Computed values

| Formula | Symmetry | System | Functional | Result |
|---|---|---|---|---|
| Re<sub>4</sub>Tc | R-3m | - | r2SCAN | enthalpy of formation 0.01 eV per atom |
| AcGeTe<sub>4</sub> | Pmn2<sub>1</sub> | - | r2SCAN+D4, from the Fermi surface | mean plasma energy ħω_p 4.70 eV |
| Mg(ClO<sub>2</sub>)<sub>2</sub> | C2 | - | DD-r2SCANH | computed band gap 6.27 eV |
| ordered In0.25Ga0.25Al0.5N | Pm | - | HSE06 | enthalpy of formation -0.83 eV per atom |
| K3NaPb4O6 | R3 | - | HSE06 with spin-orbit coupling | HSE06 band gap including spin-orbit coupling 1.67 eV; HSE06 lowest direct band gap minus fundamental band gap, both including spin–orbit coupling 0.02 eV |
| AsTeI | Pc | - | r2SCAN+rVV10, averaged at 300 K | mean hole effective mass m<sub>h</sub>* 0.32 m0 |
| Ba<sub>2</sub>Mn<sub>2</sub>SbPF<sub>2</sub> | P4mm | - | r2SCAN | magnetization M 0.00 μB per atom |
| Li<sub>5</sub>PS<sub>4</sub>Br<sub>2</sub> | P1 | temperature: 300 | Boltzmann equation in PET-MAD, on a structure that the potential relaxed and DFT didn't | κ<sub>C</sub>/(κ<sub>P</sub> + κ<sub>C</sub>) at 300 K (phonon BTE, ML potential) 14 %; proportion of heat-carrying phonon scattering due to 4-phonon interactions at 300 K (Peierls-Boltzmann equation, machine-learning force field) 15 %; Λ at κ<sub>cum</sub>/κ<sub>L</sub> = 0.5 (MLP-based phonon BTE, 300 K) 23.1 nm |